DFT results

Task: estimate the DFT (PBE) result for Al2InSb3 (11-20) (space group P3m1, trigonal) (8.8 Å film).
Answer: E_vac − E_VBM 4.7 eV

Q: What does DFT (PBEsol) give for α-NaS (10-10) (11.0 Å film)?
A: The E_vac − E_VBM is 3.7 eV.

Task: estimate the DFT (PBEsol) result for NiAs-type MoN (10-10) (10.0 Å film).
Answer: electronic DOS in a window of about ±0.2 eV centered on the Fermi energy 0.754 states/eV per atom

Task: estimate the DFT (PBE) result for a slab model of the (111) surface of Au (about 12 Å thick, with Ni for the outermost Au).
Answer: mean nearest-neighbour distance 2.689 Å, distance between the outermost atomic planes 8.788 Å and minimum distance d_min from a substitution site to any atom in the rest of the slab 2.627 Å

Task: estimate the DFT (PBE) result for a slab model of the (11-20) surface of Ag (about 7 Å thick, with Au for the outermost Ag).
Answer: mean nearest-neighbour distance 2.805 Å, distance between the outermost atomic planes 5.605 Å and minimum distance d_min from a substitution site to any atom in the rest of the slab 2.804 Å

Task: estimate the DFT (PBE) result for a slab model of the (10-10) surface of CuScSi (about 11 Å thick (on the ordered crystal's own axes), with Mg for the outermost Sc).
Answer: vacuum work function 3.6 eV

Task: estimate the PET-MAD-S 1.6 (machine-learned potential) result for a Ta atom occupying a Nb lattice site (Ta_{Nb}) in C2NbSi (space group P6_3mc, hexagonal) (1 in 8).
Answer: substitution energy E_sub -0.1 eV

Q: What does BLYP give for a sheet of SnCuO2 (remark: doubtful)?
A: The electronic DOS in a window of about ±0.4 eV centered on the Fermi energy is 0.344 states/eV per atom.

Q: What does RPBE give for ordered HgSe0.5Te0.5 (11-20) (space group R3m, rhombohedral) (9.1 Å film)?
A: The electron affinity χ is 4.2 eV.

Task: estimate the PET-OMat-S (machine-learned potential) result for ordered Sc0.8Al0.2N (space group C2/m, monoclinic).
Answer: GH 143.7 GPa, Hill Young's modulus EH 347.6 GPa, Hill-averaged Poisson ratio 0.209, polycrystalline P-wave velocity 9.658 km s⁻¹, polycrystalline shear wave velocity 5.857 km s⁻¹ and ΘD (elastic) 867.2 K

Q: What does DFT-LDA give for Pt2Mo-type Ni2V (010) (space group Immm, orthorhombic) (8.8 Å film)?
A: The vacuum work function is 4.5 eV.

Task: estimate the r²SCAN+D3(BJ)-ATM result for O4TaTi (space group P2_1/c, monoclinic).
Answer: electronic DOS in a window of about ±0.4 eV centered on the Fermi energy 0.313 states/eV per atom, spin polarisation of the electronic states near the Fermi level 72.44 % and highest spin moment of any atom 0.587 μ_B

Task: estimate the DFT (PBEsol) result for LaNi2Si (11-20) (space group R-3m, rhombohedral) (8.0 Å film).
Answer: vacuum work function 3.8 eV

Task: estimate the r2SCAN meta-GGA result for CGeSi2 (11-20) (space group R3m, rhombohedral) (5.1 Å film) (remark: doubtful: it includes the strain energy of another functional's geometry).
Answer: surface energy 0.8 J m⁻²

Q: What does PET-OMat-S (machine-learned potential) give for F4FeLi (space group Cmmm, orthorhombic) (remark: not the ground state; without LO-TO splitting)?
A: The top zone-centre optical mode is 516 1/cm.

Q: What does DFT-LDA give for CN2Zr3 (space group P-3m1, trigonal)?
A: The electronic DOS in a window of about ±0.4 eV centered on the Fermi energy is 0.302 states/eV per atom.